DFT results

Compound & Case & Functional & Remark & Result \\
\hline
aluminum–mercury neutral-atom pair in isolation & lowest state found, referenced to the free atoms & scalar-relativistic Hartree-Fock & not checked against measurements & V(r = 0.25 Å) 9766.8 eV; V(r = 0.3 Å) 6267.8 eV; V(r = 0.35 Å) 4229.4 eV; V(r = 0.4 Å) 2956.8 eV; V(r = 0.45 Å) 2112.0 eV; V(r = 0.5 Å) 1534.9 eV \\
carbon–ruthenium neutral-atom pair in isolation & lowest state found, referenced to the free atoms & scalar-relativistic MP2 & not checked against measurements & V(r = 0.15 Å) 8711.0 eV; V(r = 0.2 Å) 5136.7 eV; V(r = 0.25 Å) 3267.1 eV; V(r = 0.3 Å) 2144.1 eV; V(r = 0.35 Å) 1453.7 eV; V(r = 0.4 Å) 1018.7 eV \\
hafnium–rhenium neutral-atom pair in isolation & lowest state found, referenced to the free atoms & scalar-relativistic LDA & not checked against measurements; lacks spin-orbit coupling, which matters here & V(r = 1.1 Å) 150.2 eV; V(r = 1.2 Å) 87.96 eV; V(r = 1.3 Å) 50.17 eV; V(r = 1.4 Å) 27.05 eV; V(r = 1.5 Å) 13.02 eV; V(r = 1.6 Å) 4.701 eV \\
chromium–germanium neutral-atom pair in isolation & lowest state found, referenced to the free atoms & scalar-relativistic PBE0 & not checked against measurements & V(r = 0.25 Å) 8205.2 eV; V(r = 0.3 Å) 5327.2 eV; V(r = 0.35 Å) 3662.3 eV; V(r = 0.4 Å) 2554.9 eV; V(r = 0.45 Å) 1764.4 eV; V(r = 0.5 Å) 1249.4 eV \\
silver–gold neutral-atom pair in isolation & lowest state found, referenced to the free atoms & scalar-relativistic LDA & not checked against measurements & V(r = 0.4 Å) 8211.7 eV; V(r = 0.45 Å) 5709.1 eV; V(r = 0.5 Å) 4092.7 eV; V(r = 0.6 Å) 2253.6 eV; V(r = 0.7 Å) 1293.1 eV; V(r = 0.8 Å) 757.7 eV \\
lithium–thallium neutral-atom pair in isolation & lowest state found, referenced to the free atoms & scalar-relativistic ωB97M-V & not checked against measurements; lacks spin-orbit coupling, which matters here & V(r = 0.7 Å) 150.6 eV; V(r = 0.8 Å) 95.77 eV; V(r = 0.9 Å) 61.71 eV; V(r = 1 Å) 40.35 eV; V(r = 1.1 Å) 26.86 eV; V(r = 1.2 Å) 18.17 eV \\
xenon–gold neutral-atom pair in isolation & lowest state found, referenced to the free atoms & scalar-relativistic CCSD(T) & not checked against measurements; less sure, as one determinant describes the pair poorly & V(r = 0.8 Å) 906.8 eV; V(r = 0.9 Å) 570.8 eV \\
rhodium–platinum neutral-atom pair in isolation & lowest state found, referenced to the free atoms & scalar-relativistic ωB97M-V & not checked against measurements; lacks spin-orbit coupling, which matters here & V(r = 1.1 Å) 155.6 eV; V(r = 1.2 Å) 96.77 eV; V(r = 1.3 Å) 60.55 eV; V(r = 1.4 Å) 36.87 eV; V(r = 1.5 Å) 21.84 eV; V(r = 1.6 Å) 12.38 eV \\
phosphorus–cobalt neutral-atom pair in isolation & lowest state found, referenced to the free atoms & scalar-relativistic MP2 & not checked against measurements; less sure, as one determinant describes the pair poorly & V(r = 1.8 Å) -1.369 eV \\
molybdenum–bismuth neutral-atom pair in isolation & lowest state found, referenced to the free atoms & scalar-relativistic LDA & not checked against measurements & V(r = 0.4 Å) 7904.6 eV; V(r = 0.45 Å) 5526.9 eV; V(r = 0.5 Å) 3973.5 eV; V(r = 0.6 Å) 2204.7 eV; V(r = 0.7 Å) 1285.1 eV; V(r = 0.8 Å) 764.0 eV \\
selenium–lead neutral-atom pair in isolation & lowest state found, referenced to the free atoms & scalar-relativistic CCSD(T) & not checked against measurements; lacks spin-orbit coupling, which matters here & V(r = 1.1 Å) 151.8 eV; V(r = 1.2 Å) 97.31 eV; V(r = 1.3 Å) 62.80 eV; V(r = 1.4 Å) 40.30 eV; V(r = 1.5 Å) 25.28 eV; V(r = 1.6 Å) 15.11 eV \\
beryllium–neon neutral-atom pair in isolation & lowest state found, referenced to the free atoms & scalar-relativistic r2SCAN & not checked against measurements & V(r = 2 Å) 0.597 eV; V(r = 2.2 Å) 0.383 eV; V(r = 2.4 Å) 0.233 eV; V(r = 2.6 Å) 0.135 eV; V(r = 2.8 Å) 0.074 eV; V(r = 3 Å) 0.038 eV \\